DFT results

Task: estimate the PBE+D3(BJ) result for a 2D sheet of TaWSe4 (C2/m, #12) (1 layer thick).
Answer: energy of cleavage 0.60 J/m^2

Task: estimate the r²SCAN+D3(BJ) result for a 2D sheet of WMoO4 (Cm, #8) (2L).
Answer: energy of cleavage 0.45 J/m^2

Task: estimate the LDA result for a 2D sheet of α-tin monoxide (3L).
Answer: energy of cleavage 0.50 J/m^2

Q: What does PBE+D3(BJ) give for a sheet of MgZnCl4 (C2/m) (1 layer)?
A: The energy of cleavage is 0.20 J/m^2.

Task: estimate the PBE+D3(BJ) result for a 2D sheet of TaMoS4 (C2/m, #12) (1 layer thick).
Answer: energy of cleavage 0.56 J/m^2

Task: estimate the PBE+D3(BJ) result for a 2D sheet of WSSe (P-3m1, #164) (4L).
Answer: energy of cleavage 0.62 J/m^2

Q: What does MACE-MPA-0+D3(BJ) (machine-learned potential) give for a 2D sheet of In3GaSe4 (Cm, #8) (1 layer thick)?
A: The energy of cleavage is 0.27 J/m^2.

Q: What does rev-vdW-DF2 give for a 2D sheet of H4CdZnO4 (P2/m, #10) (1 layer thick)?
A: The energy of cleavage is 0.48 J/m^2.